Relaxed structures from a DFT study of an O vacancy near the interface of orthorhombic Hf0.5Zr0.5O2(100) on amorphous Al2O3

They can include metastable forms and reference structures, such as a clean host or a free molecule. Learned potentials proposed many of the starting structures, and made any amorphous part.

A periodic cell (Al108Hf50O361Zr50, charge +1, net moment 1 μB), relaxed in HSE06:
569
Lattice="11.3553 11.343 0 -11.2586 11.343 0 0 0 24.4208" pbc="T T T"
O -4.147 15.301 0.043
O -7.693 8.172 0.119
O 3.614 8.171 0.116
O -3.775 8.673 0.107
O 7.53 8.674 0.112
O -6.827 10.777 0.096
O 4.481 10.776 0.097
O -5.054 12.937 0.09
O 6.253 12.937 0.098
O 7.158 15.3 0.052
O 1.378 3.391 0.167
O -2.682 6.102 0.168
O 1.427 14.734 0.171
O -6.557 15.832 0.23
O 4.75 15.833 0.236
O -2.633 17.448 0.174
O -1.235 10.072 0.387
O 10.072 10.071 0.394
O -0.173 6.459 0.516
O -9.501 10.987 0.524
O 1.807 10.987 0.52
O -2.268 13.529 0.5
O 9.04 13.528 0.507
O -0.125 17.801 0.523
Zr -4.896 11.105 0.938
Zr 6.412 11.104 0.943
Zr 4.142 6.378 1.05
Zr -2.441 4.244 1.146
Zr -9.353 12.98 1.13
Zr 1.956 12.979 1.131
Zr -2.393 15.588 1.145
Zr 4.19 17.723 1.057
Zr -0.21 8.315 1.224
Zr -0.159 19.656 1.232
Hf 1.07 5.062 1.412
Hf 1.12 16.406 1.419
Hf -3.756 7.207 1.502
Hf -8.064 9.729 1.46
Hf 3.245 9.728 1.459
Hf -1.391 11.958 1.546
Hf -5.722 14.38 1.458
Hf 5.585 14.382 1.466
Hf -3.705 18.554 1.508
Hf 9.915 11.956 1.553
O -7.486 13.168 1.805
O 3.822 13.166 1.809
O -3.154 10.959 1.962
O 8.152 10.955 1.971
O -0.665 4.054 2.088
O 1.534 8.605 2.071
O -0.616 15.396 2.083
O 1.581 19.95 2.08
O -5.384 6.184 2.241
O 5.924 6.188 2.238
O -1.862 7.92 2.416
O -1.812 19.266 2.429
O 0.411 1.141 2.492
O 2.79 5.642 2.514
O -6.225 10.215 2.464
O 5.085 10.211 2.463
O 0.46 12.485 2.489
O 2.839 16.988 2.526
O -3.957 14.756 2.557
O 7.35 14.753 2.567
O -7.456 8.001 2.738
O 3.853 8.001 2.736
O -5.209 12.561 2.703
O 6.097 12.559 2.711
O 1.619 3.398 2.784
O -2.946 5.666 2.796
O 1.669 14.744 2.792
O -2.896 17.011 2.804
O -0.753 10.285 2.866
O -0.703 21.629 2.876
O 0.377 6.412 3.097
O -4.211 8.547 3.1
O 7.101 8.543 3.12
O -8.662 10.945 3.121
O 2.645 10.947 3.117
O 0.425 17.757 3.107
O -1.863 13.116 3.212
O 9.441 13.111 3.221
O -6.38 15.296 3.21
O 4.925 15.294 3.218
Zr -2.517 9.651 3.698
Zr 8.798 9.653 3.71
Zr -6.914 11.971 3.719
Zr 4.389 11.975 3.719
Zr -0.166 2.886 3.777
Zr 2.103 7.425 3.778
Zr -0.117 14.235 3.776
Zr 2.157 18.771 3.789
Zr -4.72 5.124 3.86
Zr -4.67 16.467 3.854
Hf 3.069 4.074 4.101
Hf -1.427 6.359 4.071
Hf -5.982 8.644 4.085
Hf 5.324 8.641 4.085
Hf -10.505 10.892 4.102
Hf 0.795 10.898 4.092
Hf -3.701 13.181 4.07
Hf 7.602 13.18 4.079
Hf 3.117 15.428 4.115
Hf -1.378 17.714 4.08
O -3.574 11.114 4.631
O 7.724 11.105 4.644
O -8.067 13.361 4.632
O 3.24 13.365 4.638
O -1.291 4.333 4.678
O -5.854 6.611 4.713
O 5.453 6.609 4.708
O 0.961 8.866 4.655
O -1.246 15.685 4.673
O 1 20.202 4.664
O 0.151 1.277 5.13
O 2.416 5.815 5.113
O -2.088 8.096 5.082
O -6.611 10.386 5.116
O 4.692 10.382 5.11
O 0.203 12.628 5.127
O 2.464 17.169 5.129
O -2.042 19.445 5.103
O -4.314 14.875 5.178
O 6.984 14.872 5.189
O 1.319 3.537 5.408
O -3.208 5.822 5.382
O -7.746 8.12 5.386
O 3.554 8.111 5.376
O -0.927 10.369 5.437
O 10.377 10.365 5.449
O -5.444 12.633 5.373
O 5.857 12.633 5.384
O 1.365 14.892 5.413
O -3.165 17.18 5.399
O -0.172 6.572 5.807
O 6.621 8.848 5.844
O -4.674 8.856 5.8
O -9.21 11.089 5.836
O 2.091 11.099 5.829
O -2.41 13.374 5.826
O 8.888 13.364 5.836
O -6.903 15.638 5.833
O 4.393 15.634 5.85
O -0.132 17.92 5.821
Zr -2.568 4.074 6.413
Zr 4.218 6.339 6.383
Zr -0.31 8.627 6.391
Zr -4.794 10.891 6.385
Zr 6.509 10.893 6.39
Zr -9.305 13.12 6.404
Zr 2.003 13.135 6.403
Zr -2.505 15.421 6.409
Zr 4.275 17.702 6.409
Zr -0.249 19.973 6.408
Hf 0.953 5.128 6.712
Hf -3.548 7.413 6.711
Hf -8.045 9.693 6.743
Hf 3.234 9.696 6.709
Hf -1.277 11.955 6.72
Hf 10.028 11.952 6.729
Hf -5.762 14.207 6.737
Hf 1.009 16.488 6.728
Hf -3.494 18.755 6.732
Hf 5.534 14.206 6.752
O -0.734 3.975 7.309
O -5.231 6.26 7.263
O 6.066 6.303 7.278
O 1.515 8.593 7.301
O -2.993 10.83 7.319
O 8.305 10.813 7.337
O 3.832 13.037 7.32
O -7.477 13.065 7.309
O -0.677 15.33 7.312
O 1.584 19.936 7.309
O 0.454 1.115 7.738
O 2.717 5.657 7.698
O 0.512 12.448 7.732
O 2.776 17.011 7.715
O -1.784 7.944 7.761
O -6.255 10.205 7.796
O 5.031 10.174 7.773
O 7.305 14.735 7.769
O -3.998 14.759 7.75
O -1.748 19.309 7.789
O -2.866 5.661 7.99
O 3.854 7.936 7.969
O -7.407 7.955 8.006
O -0.666 10.202 8.032
O -5.114 12.495 8.039
O -2.812 17.017 7.998
O -0.601 21.548 8.037
O 1.61 3.385 8.058
O 6.182 12.467 8.062
O 1.662 14.73 8.056
O 0.371 6.277 8.452
O -4.134 8.518 8.451
O -8.61 10.818 8.501
O 2.707 10.783 8.507
O -1.841 13.115 8.479
O 9.45 13.094 8.501
O -6.351 15.323 8.481
O 4.949 15.324 8.492
O 0.425 17.647 8.456
O 7.163 8.5 8.604
Zr -0.198 2.86 9.05
Zr -4.686 5.148 9.015
Zr 2.075 7.364 9.002
Zr -6.862 11.922 9.049
Zr -0.141 14.198 9.049
Zr -4.629 16.487 9.01
Zr 2.174 18.727 9.008
Zr -2.46 9.704 9.081
Zr 8.867 9.723 9.097
Zr 4.438 11.893 9.059
Hf 5.282 8.514 9.285
Hf -10.471 10.818 9.302
Hf 0.828 10.805 9.284
Hf 3.106 4 9.355
Hf -1.435 6.38 9.355
Hf -5.915 8.573 9.405
Hf -3.642 13.181 9.408
Hf 7.653 13.175 9.432
Hf 3.149 15.347 9.37
Hf -1.374 17.738 9.363
O -5.924 6.534 9.833
O 5.34 6.502 9.801
O 0.937 8.813 9.921
O 3.266 13.307 9.939
O 0.991 20.153 9.93
O -1.238 4.356 10.001
O 7.709 11.128 10.021
O -3.572 11.17 9.983
O -8.038 13.319 9.955
O -1.167 15.715 9.996
O 2.478 5.728 10.239
O 2.495 17.077 10.246
O 0.206 1.196 10.311
O 0.276 12.518 10.301
O -4.202 14.924 10.328
O -1.998 8.108 10.417
O 7.072 14.917 10.353
O -3.24 5.877 10.548
O 4.916 10.201 10.504
O -6.55 10.334 10.511
O -1.99 19.473 10.462
O 3.502 8.058 10.623
O -0.984 10.428 10.633
O 10.326 10.435 10.641
O -3.187 17.223 10.559
O 1.32 3.484 10.719
O -7.773 8.064 10.666
O -5.502 12.69 10.721
O 5.771 12.671 10.745
O 1.371 14.817 10.723
O -4.509 8.901 11.003
O -0.163 6.612 11.168
O -9.183 10.931 11.197
O 2.217 10.928 11.175
O 8.929 13.35 11.175
O -2.336 13.372 11.151
O -6.85 15.603 11.242
O 4.415 15.587 11.23
O -0.148 17.966 11.184
Zr -9.373 12.907 11.532
Zr 1.943 12.896 11.527
Zr 4.114 6.291 11.612
Zr -2.617 15.478 11.638
Zr 4.152 17.63 11.641
Zr -2.683 4.156 11.66
Zr -0.237 8.752 11.651
Zr -4.782 10.86 11.704
Zr -0.173 20.112 11.665
Zr 6.559 10.909 11.765
Hf 0.809 5.054 11.893
Hf 0.857 16.405 11.88
Hf -3.428 7.417 11.962
Hf -3.292 18.732 12.009
Hf -7.905 9.543 12.122
Hf 3.43 9.518 12.108
O 5.944 7.129 12.173
Hf -1.235 11.954 12.177
Hf 10.081 11.971 12.184
Hf -5.93 14.069 12.233
Hf 5.371 14.097 12.231
O -5.402 6.849 12.339
O -0.852 4.13 12.653
O 2.371 5.94 12.713
O -2.85 10.688 12.717
O 8.465 10.696 12.733
O -0.803 15.485 12.653
O 2.398 17.288 12.729
O 1.533 8.545 12.778
O -7.844 13.334 12.772
O 3.466 13.331 12.769
O 1.564 19.892 12.798
O 0.399 1.659 12.935
O 0.444 12.997 12.921
O -4.149 14.732 12.953
O 7.15 14.728 12.972
O -2.988 5.71 13.097
O -1.622 8.093 13.125
O -0.147 10.364 13.093
O -2.946 17.066 13.1
O -0.126 21.711 13.124
O -6.091 9.794 13.18
O 5.263 9.779 13.154
O -5.149 12.256 13.215
O -1.536 19.437 13.16
O 6.163 12.269 13.251
O -7.486 7.712 13.435
O 3.845 7.698 13.394
Al 5.656 7.893 13.838
O -3.911 8.257 13.83
O 7.436 8.267 13.85
O -1.872 1.987 13.909
Al -0.335 2.998 13.95
O 1.37 3.895 13.904
Al -5.674 7.808 13.893
O -8.423 10.448 13.907
O 2.915 10.426 13.897
O -1.827 13.335 13.895
Al -0.286 14.338 13.939
O 1.416 15.231 13.906
Al 2.125 7.168 14.036
Al -2.633 9.511 14.086
Al 8.708 9.527 14.106
O -6.84 15.155 14.136
O 4.461 15.156 14.133
Al 2.165 18.511 14.06
Al 2.892 2.924 14.195
Al 1.231 9.92 14.189
Al 2.935 14.261 14.19
Al 1.263 21.271 14.21
Al -3.335 14.089 14.361
Al 7.972 14.08 14.372
O 0.323 6.392 14.458
O 0.376 17.728 14.488
Al -3.617 5.757 14.748
O 5.923 6.115 14.668
Al -1.119 7.369 14.737
O -5.371 6.09 14.791
Al -4.85 11.679 14.846
Al -3.577 17.122 14.76
Al -1.043 18.726 14.778
Al 6.462 11.686 14.882
Al -7.083 9.951 15.018
Al 4.211 9.957 15.052
Al 4.482 5.212 15.168
Al 4.53 16.526 15.205
O 2.764 5.836 15.333
O 1.617 8.435 15.279
O -3.524 10.553 15.27
O 7.794 10.563 15.286
O 1.638 19.781 15.298
O -3.208 4.155 15.415
Al 0.973 4.985 15.399
O -1.257 9.069 15.389
O -3.17 15.51 15.408
Al 1.021 16.312 15.41
O 2.814 17.165 15.354
O -1.205 20.423 15.425
O -6.023 8.532 15.493
O 5.283 8.541 15.475
O -4.246 13.162 15.492
O 7.06 13.17 15.519
O -0.495 3.892 15.585
O -10.515 10.992 15.649
O 0.799 10.98 15.632
O -8.92 13.476 15.56
O 2.388 13.458 15.552
O -0.453 15.225 15.582
O -2.374 6.613 15.731
O -2.321 17.964 15.737
O -6.235 11.327 15.81
O 5.068 11.328 15.826
O -8.056 9.935 16.535
Al -9.587 12.266 16.516
Al 1.714 12.257 16.515
O 3.24 9.942 16.555
Al -0.282 9.979 16.581
Al -0.222 21.332 16.61
Al -1.931 4.009 16.654
Al -1.889 15.347 16.652
O 4.466 4.933 16.923
Al -5.177 8.155 17.002
Al 6.133 8.165 16.988
Al 2.21 8.639 16.954
Al -3.09 10.311 16.965
Al 8.228 10.316 16.983
O 4.5 16.243 16.956
Al 2.267 19.986 16.961
O 1.178 5.246 17.216
Al -3.926 13.339 17.19
Al 7.391 13.348 17.214
O 1.221 16.576 17.228
O -2.214 2.346 17.274
O -3.44 8.636 17.33
O 7.866 8.64 17.337
O -2.175 13.684 17.267
O -4.652 6.468 17.428
O -1.485 10.916 17.434
O -4.595 17.808 17.373
Al 2.934 5.668 17.477
O 9.829 10.921 17.462
Al -6.959 11.004 17.499
Al 4.341 11.012 17.516
Al 2.975 17.005 17.49
Al -2.746 6.887 17.683
Al -2.693 18.233 17.679
O 0.484 1.398 17.758
O 3.095 7.386 17.772
O 0.712 9.166 17.803
O -3.946 11.648 17.761
O 7.367 11.653 17.777
O 0.523 12.73 17.753
O 3.141 18.725 17.779
O 0.775 20.518 17.823
O -5.953 9.423 17.932
O 5.353 9.423 17.926
O -8.461 11.984 17.858
O 2.843 11.996 17.86
O -4.814 14.576 17.883
O 6.5 14.577 17.915
Al -5.307 16.215 17.893
Al 5.993 16.214 17.917
O -2.322 5.086 17.99
O -2.275 16.43 17.986
Al -1.18 1.226 18.196
Al -1.144 12.557 18.194
O -0.973 7.149 18.266
O -0.922 18.497 18.263
Al 0.222 5.852 18.597
Al 0.268 17.196 18.602
O -6.196 11.645 19.006
O 5.111 11.641 19.017
Al -9.61 12.424 19.183
Al 1.689 12.427 19.182
O 3.108 5.339 19.293
Al 0.044 8.337 19.309
O 3.152 16.686 19.308
Al 0.097 19.682 19.317
O 1.218 7 19.487
Al -4.369 11.45 19.474
Al 6.941 11.449 19.489
O 1.264 18.342 19.496
Al -6.312 9.221 19.616
Al 4.997 9.22 19.612
O -3.326 6.811 19.726
O -5.393 16.295 19.658
O 5.905 16.294 19.681
O -3.282 18.156 19.714
O -1.132 2.093 19.776
O 1.664 2.835 19.758
O -0.458 4.721 19.766
Al 3.056 7.244 19.762
O -8.089 9.2 19.844
O 3.22 9.201 19.839
O -1.082 13.443 19.768
O 1.71 14.181 19.757
O -0.415 16.069 19.77
Al 3.104 18.586 19.771
O -6.318 7.483 19.876
O 4.99 7.48 19.863
Al -2.268 5.135 19.959
O -10.779 11.186 19.991
O 0.526 11.183 19.985
Al -2.223 16.481 19.955
O -1.474 8.902 20.143
O -2.511 11.506 20.052
O 8.787 11.5 20.082
O -1.425 20.246 20.145
Al 3.039 3.879 20.246
O -3.19 3.696 20.321
Al 6.305 6.465 20.348
O -6.818 14.182 20.326
O 4.486 14.18 20.334
O -3.145 15.042 20.314
Al 3.086 15.222 20.254
Al 0.066 3.186 20.412
Al -5 6.467 20.354
O -4.905 10.02 20.365
O 6.401 10.014 20.368
Al -6.814 12.426 20.448
O -4.467 12.98 20.363
O 6.838 12.98 20.375
Al 0.113 14.533 20.411
O -8.493 11.882 20.513
O 2.808 11.883 20.514
Al 4.488 12.426 20.455
Al -4.994 14.73 20.462
Al 6.314 14.729 20.469
Al -2.677 13.311 20.642
Al -1.068 10.593 20.666
Al 10.24 10.594 20.673
Al 8.629 13.308 20.653
Al -9.253 10.238 20.755
Al 2.054 10.237 20.751
O 0.826 8.936 20.975
O 0.874 20.281 20.982
Al -2.4 7.697 21.149
Al -2.354 19.043 21.146
O -1.984 5.991 21.565
O -1.943 17.339 21.563
O 3.038 7.168 21.807
O 3.083 18.512 21.815
O 2.495 4.291 21.937
O 2.541 15.634 21.943
O -3.566 8.712 22.04
O 7.741 8.711 22.044
O -6.262 11.645 21.973
O 5.042 11.643 21.977
O 0.194 2.752 22.124
O -4.886 6.262 22.09
Al -4.995 10.297 22.115
Al 6.311 10.296 22.118
O 0.241 14.096 22.123
O -4.841 17.604 22.083
O -5.046 14.878 22.277
O 6.262 14.877 22.285
O 0.465 6.357 22.448
Al 0.266 8.114 22.413
O -8.525 10.092 22.425
O 2.782 10.09 22.421
O -1.02 10.559 22.418
O 10.29 10.556 22.425
O -2.541 13.41 22.412
O 8.766 13.41 22.422
Al 0.314 19.458 22.419
O 0.511 17.7 22.454
Al 2.122 5.901 22.646
O -6.013 8.892 22.568
O 5.294 8.889 22.567
Al 2.169 17.244 22.653
Al -7.715 8.549 22.81
Al 3.592 8.547 22.807
Al 1.772 2.975 22.915
O -1.445 7.982 22.902
Al 1.817 14.317 22.919
O -1.397 19.324 22.907
Al -4.715 7.783 23.12
Al 6.592 7.781 23.119
Al -7.626 11.482 23.109
Al 3.678 11.479 23.112
Al -1.25 5.999 23.295
Al -1.203 17.345 23.295
Al -1.135 2.467 23.433
Al -2.467 9.576 23.41
Al 8.841 9.576 23.414
O -3.891 10.861 23.403
O 7.416 10.86 23.406
O -8.543 12.94 23.393
O 2.764 12.94 23.394
Al -3.996 13.848 23.375
Al -1.089 13.811 23.428
Al 7.31 13.847 23.383
Al -5.206 16.331 23.41
Al 6.101 16.331 23.415
O -1.27 4.224 23.788
O 0.804 8.937 23.838
Al 0.234 10.674 23.823
O -1.226 15.569 23.782
O 0.854 20.278 23.846
Al 0.284 22.016 23.83
O -0.174 1.089 24.238
O -0.126 12.432 24.233
O -5.387 6.685 24.344
O 5.921 6.681 24.339
O 2.423 5.824 24.373
O 2.47 17.167 24.381
